Calculated properties

Mn2MoSeTe5 in Cm
functional: rVV10
remark: doubtful
average DOS within approximately ±0.2 eV of the Fermi level: 0.313 states/eV per atom
spin polarization ratio near the Fermi energy: 27.33 %
max. atomic spin moment m$_{s}$: 1.801 μ_B

TaAlN in P4/nmm
functional: hybrid DFT (HSE06)
average DOS within approximately ±0.2 eV of the Fermi level: 0.278 states/eV per atom